We ran r²SCAN on Ba2ZrSnO6 (P4/mmm, tetragonal) (uniaxially strained by +1% along [100]) and found that its mean atomic volume is 14.6 Å^3/atom.